Calculated properties

crystal	system	functional	remark	result
the reaction MoH2(EtCp)2* + O* → MoH2(cyclo[C(CH2CH2)CHCHCHCH])(EtCp)* + OH* on Mo(110)	-	rev-vdW-DF2	-	C-H distance in the transition state (breaking bond) 1.51 Å; H-O distance in the transition state (forming bond) 1.22 Å; magnitude of the transition state's imaginary frequency (rigid slab) 1343 cm-1; net Bader charge on the adsorbate in the transition state -2.39 e; zero-point correction to the forward barrier -0.17 eV
F-terminated m-HfO2(-111) (18.3 F nm⁻²)	surface Hf atom (bonded to 3 O and 4 F, and to O of the adsorbate; 2.1 Å below the adsorbate-free surface's top heavy atom) beside intact adsorbed acetic acid, coverage 0.76 per nm²	r2SCAN ΔSCF on r2SCAN+rVV10 geometries	its lab check passed, but had no case like this; the surface is metastable, as it has a lower form; a bond of the surface opens; less sure for a transition metal in a compound	core-level Hf 4f7/2 binding-energy shift (relative to the substrate's own line) 1.05 eV; initial-state part of the Hf 4f7/2 shift (relative to the substrate's own line) 0.80 eV; final-state (screening) part of the Hf 4f7/2 shift (relative to the substrate's own line) 0.25 eV